Relaxed structures from a DFT study of Al on N's site in AlN (P63mc)

They can include metastable forms and reference structures, such as a clean host or a free molecule. Learned potentials proposed many of the starting structures, and made any amorphous part.

A periodic cell (Al81N79, net moment 2 μB), relaxed in HSE06:
160
Lattice="-12.4285 0 0 6.2142 -5.3817 9.9579 -1.5536 13.4542 0" pbc="T T T"
Al -12.425 1.796 0.012
Al -6.222 1.803 0.02
Al -3.107 1.812 0.03
Al -4.662 4.485 0.004
Al -6.214 7.161 0.008
Al -3.107 7.162 0.009
Al -7.778 9.864 0.024
Al -1.542 9.864 0.022
Al -12.421 12.561 0.016
Al -9.328 12.558 0.021
N -10.873 4.376 1.708
N -9.235 7.226 1.717
N -0.079 7.223 1.721
N -10.867 -0.901 1.908
N -7.773 -0.902 1.914
N -4.656 -0.89 1.892
N -1.559 -0.899 1.89
N -9.315 1.785 1.895
N -6.222 1.8 1.914
N -3.106 1.808 1.919
N 0.002 1.786 1.905
N -7.782 4.492 1.897
N -4.661 4.481 1.905
N -1.537 4.492 1.898
Al -10.869 6.268 1.897
N -6.211 7.166 1.9
N -3.108 7.167 1.901
N -10.875 9.848 1.896
N -7.769 9.869 1.913
N -4.66 9.866 1.889
N -1.549 9.867 1.911
Al -10.87 0.893 2.485
Al -7.769 0.893 2.49
Al -4.661 0.903 2.484
Al -1.555 0.894 2.477
Al -9.345 3.593 2.469
Al -6.226 3.597 2.493
Al -3.095 3.601 2.496
Al 0.027 3.595 2.472
Al -7.791 6.294 2.476
Al -4.66 6.277 2.482
Al -1.528 6.295 2.477
Al -9.32 8.943 2.48
Al 0 8.942 2.484
Al -6.212 8.965 2.475
Al -3.107 8.967 2.477
Al -10.876 11.641 2.494
Al -7.76 11.664 2.479
Al -4.663 11.659 2.476
Al -1.556 11.662 2.476
Al 1.549 6.273 4.184
N -9.323 -1.815 4.392
N -6.193 -1.771 4.381
N -3.115 -1.795 4.382
N -0.012 -1.77 4.376
N -7.75 0.871 4.388
N -4.658 0.911 4.388
N -1.576 0.881 4.379
N 1.557 0.876 4.388
N -9.3 3.511 4.384
N -0.021 3.513 4.385
N -6.226 3.595 4.395
N -3.095 3.602 4.396
N -7.708 6.297 4.391
N -4.66 6.277 4.378
N -1.612 6.301 4.392
N -9.275 9.025 4.393
N -6.204 8.97 4.383
N -3.115 8.976 4.387
N -0.049 9.025 4.398
Al -7.766 -0.919 4.958
Al -4.652 -0.878 4.969
Al -1.566 -0.9 4.957
Al 1.555 -0.914 4.974
Al -9.298 1.734 4.971
Al -0.022 1.734 4.966
Al -6.215 1.797 4.969
Al -3.106 1.806 4.966
Al -7.793 4.497 4.977
Al -4.662 4.49 4.96
Al -1.527 4.501 4.979
Al -6.17 7.181 4.979
Al -3.15 7.184 4.98
Al 1.553 9.843 4.993
Al -7.729 9.91 4.966
Al -4.663 9.869 4.967
Al -1.589 9.917 4.977
Al 1.554 4.162 5.161
Al -9.063 7.334 5.17
Al -0.257 7.333 5.18
N -1.55 -0.904 6.848
N -6.205 -3.587 6.866
N -3.106 -3.599 6.864
N -0.009 -3.574 6.884
N 3.107 -3.594 6.899
N -7.774 -0.911 6.85
N -4.656 -0.893 6.879
N 1.552 -0.902 6.877
N -6.215 1.794 6.879
N -3.105 1.798 6.877
N 0.001 1.782 6.864
N 3.107 1.782 6.868
N -7.783 4.493 6.878
N -4.661 4.499 6.852
N -1.538 4.496 6.88
N -6.205 7.175 6.883
N -3.115 7.177 6.884
N 1.554 4.397 7.003
N -9.247 7.221 7.013
N -0.079 7.227 7.023
Al -6.224 -1.798 7.431
Al -3.09 -1.808 7.428
Al -7.778 0.876 7.432
Al -1.544 0.88 7.431
Al -6.213 3.607 7.428
Al -3.108 3.61 7.427
Al 1.551 6.281 7.372
Al -0.005 -1.785 7.472
Al 3.105 -1.793 7.468
Al -4.658 0.901 7.453
Al 1.553 0.891 7.468
Al -0.03 3.556 7.522
Al 3.138 3.556 7.523
Al -7.731 6.268 7.53
Al -4.66 6.281 7.476
Al -1.592 6.269 7.535
Al -6.212 8.97 7.47
Al -3.108 8.97 7.475
Al -0.012 9.017 7.537
Al 3.118 9.011 7.531
N -6.244 -1.815 9.311
N -3.074 -1.819 9.308
N -1.525 0.876 9.311
N 4.633 0.877 9.313
N -6.213 3.623 9.311
N -3.108 3.626 9.31
N 1.552 6.276 9.333
N -4.661 -4.483 9.369
N -1.549 -4.49 9.374
N 1.553 -4.458 9.416
N 4.656 -4.466 9.41
N 0 -1.791 9.372
N 3.105 -1.788 9.371
N -4.659 0.896 9.386
N 1.553 0.895 9.367
N -0.02 3.574 9.402
N 3.127 3.575 9.403
N -7.753 6.273 9.408
N -4.661 6.283 9.374
N -1.569 6.273 9.413
Al -4.658 -0.977 9.821
Al -6.277 1.832 9.83
Al -3.041 1.834 9.827
Al -1.557 -0.898 9.946
Al 4.664 -0.897 9.947
Al -4.661 4.484 9.947
Al 1.553 4.488 9.938
Al 0.008 7.176 9.941
Al 3.097 7.171 9.94
Al -3.102 -3.593 9.955

A periodic cell (Al81N79, charge -2), relaxed in HSE06:
160
Lattice="-12.4285 0 0 6.2142 -5.3817 9.9579 -1.5536 13.4542 0" pbc="T T T"
Al -12.422 1.803 0.015
Al -9.322 1.796 0.006
Al -6.224 1.806 0.021
Al -3.105 1.815 0.023
Al -7.78 4.489 0.004
Al -4.661 4.487 0.01
Al -1.544 4.488 0
Al -6.222 7.162 0.009
Al -3.101 7.161 0.009
Al -7.783 9.857 0.017
Al -1.537 9.856 0.017
Al -12.423 12.557 0.018
Al -9.328 12.555 0.021
N -10.871 4.397 1.729
N -9.247 7.222 1.727
N -0.074 7.221 1.725
N -10.866 -0.905 1.91
N -7.775 -0.904 1.914
N -4.657 -0.885 1.869
N -1.559 -0.898 1.865
N -9.319 1.786 1.896
N -6.226 1.804 1.916
N -3.104 1.814 1.915
N 0.008 1.788 1.903
N -7.786 4.493 1.906
N -4.662 4.483 1.91
N -1.534 4.494 1.904
N -6.213 7.167 1.895
N -3.108 7.168 1.896
N -10.875 9.843 1.9
N -7.769 9.867 1.904
N -4.661 9.868 1.865
N -1.55 9.865 1.904
Al -10.875 6.282 2.112
Al -4.663 11.66 2.448
Al -10.871 0.89 2.492
Al -7.774 0.891 2.494
Al -4.66 0.905 2.472
Al -1.552 0.892 2.467
Al -9.353 3.6 2.503
Al -6.231 3.603 2.506
Al -3.09 3.608 2.506
Al 0.035 3.604 2.505
Al -7.801 6.299 2.504
Al -4.661 6.285 2.489
Al -1.52 6.3 2.503
Al -9.322 8.935 2.507
Al 0 8.933 2.509
Al -6.21 8.967 2.466
Al -3.11 8.969 2.468
Al -10.876 11.631 2.503
Al -7.756 11.662 2.468
Al -1.562 11.659 2.468
N -9.321 -1.83 4.398
N -6.173 -1.756 4.37
N -3.119 -1.789 4.363
N -0.031 -1.756 4.371
N -7.741 0.843 4.386
N 1.557 0.846 4.393
N -4.656 0.923 4.377
N -1.59 0.864 4.368
N -9.269 3.429 4.389
N -0.049 3.434 4.391
N -6.23 3.601 4.399
N -3.09 3.613 4.399
N -7.633 6.31 4.391
N -4.661 6.285 4.379
N -1.688 6.316 4.391
Al 1.551 6.264 4.366
N -6.19 8.984 4.379
N -3.132 8.992 4.384
N -9.224 9.087 4.395
N -0.099 9.087 4.401
Al -7.759 -0.94 4.956
Al -4.646 -0.864 4.956
Al -1.579 -0.899 4.954
Al 1.554 -0.938 4.974
Al -9.293 1.698 4.982
Al -0.028 1.7 4.974
Al -6.222 1.803 4.958
Al -3.099 1.819 4.953
Al -7.833 4.52 4.973
Al -4.662 4.499 4.958
Al -1.485 4.527 4.973
Al -6.154 7.194 4.988
Al -3.169 7.198 4.988
Al 1.554 9.793 4.987
Al -7.706 9.929 4.972
Al -4.665 9.883 4.965
Al -1.612 9.934 4.984
Al 1.556 4.172 5.118
Al -9.074 7.325 5.117
Al -0.248 7.327 5.12
N -1.56 -0.904 6.849
N -6.187 -3.568 6.875
N -3.108 -3.59 6.867
N -0.026 -3.556 6.894
N 3.108 -3.595 6.902
N -7.767 -0.919 6.852
N -4.651 -0.887 6.862
N 1.55 -0.912 6.881
N -6.218 1.793 6.863
N -3.102 1.802 6.86
N -0.008 1.754 6.874
N 3.115 1.752 6.878
N -7.782 4.49 6.88
N -4.661 4.5 6.853
N -1.538 4.496 6.881
N -6.189 7.182 6.894
N -3.132 7.186 6.895
N 1.554 4.333 7.016
N -9.201 7.248 7.018
N -0.121 7.253 7.022
Al 1.553 6.275 7.155
Al -6.212 -1.79 7.441
Al -3.098 -1.802 7.437
Al -7.768 0.868 7.437
Al -4.657 0.908 7.434
Al -1.556 0.878 7.439
Al -6.217 3.605 7.422
Al -3.104 3.611 7.422
Al -0.013 -1.779 7.479
Al 3.109 -1.8 7.465
Al 1.553 0.885 7.472
Al -0.028 3.544 7.511
Al 3.135 3.543 7.513
Al -7.729 6.273 7.519
Al -4.661 6.279 7.484
Al -1.592 6.277 7.522
Al -6.211 8.971 7.475
Al -3.112 8.974 7.481
Al -0.021 9.016 7.524
Al 3.129 9.012 7.519
N -6.233 -1.803 9.32
N -3.083 -1.811 9.316
N -4.658 0.897 9.333
N -1.538 0.875 9.317
N 4.644 0.875 9.316
N -6.208 3.613 9.308
N -3.113 3.615 9.308
N 1.551 6.276 9.288
N -4.659 -4.484 9.374
N -1.554 -4.486 9.381
N 4.661 -4.452 9.407
N 1.55 -4.445 9.413
N -0.006 -1.784 9.38
N 3.107 -1.781 9.372
N 1.552 0.893 9.371
N -0.03 3.566 9.397
N 3.136 3.566 9.398
N -7.743 6.266 9.406
N -4.661 6.277 9.382
N -1.578 6.268 9.409
Al -6.252 1.818 9.845
Al -3.068 1.821 9.848
Al -4.657 -0.94 9.851
Al 1.553 4.498 9.891
Al 0.019 7.169 9.896
Al 3.088 7.165 9.894
Al -4.661 4.474 9.954
